Computed values

When Sc4InN5 [R-3m] is calculated with r2SCAN+rVV10, the shear modulus is 147 GPa and the Young's modulus (Y) is 359 GPa.